formula & case & theory & remark & result \\
\hline
otherwise passivated Si(110):H surface & reaction SiCl3* + H* → SiCl2* + HCl(g) (elimination from an adsorbed fragment; the group's Cl leaves with the other site's H, and its Si atom bonds to that site) at two bonded surface atoms (Si-SiCl3 and Si-H), slab area 1.25 nm² per cell & RPBE//r²SCAN+rVV10 & not checked against measurements & energy barrier 2.80 eV; activation barrier for the reverse reaction, starting from the adsorbed products 0.80 eV \\
OH-terminated amorphous SiO$_{2}$ (4.1 OH nm⁻²) & reaction [C2H3O2]* + Mo(C6H6)2 → [C2H3O2]Mo(C6H6)* + C6H6 at a full inhibitor layer of acetic acid (bound by AcOH + OH* → C2H3O2* + H2O; 3.4 per nm²), less one molecule per cell,, simulation cell cross-section 1.45 nm² & r²SCAN+rVV10 & not checked against measurements; from a constrained structure, not a true saddle; one patch of a glass that a learned potential made; the slab has a lower form & transition-state energy relative to the adsorbed state 1.78 eV \\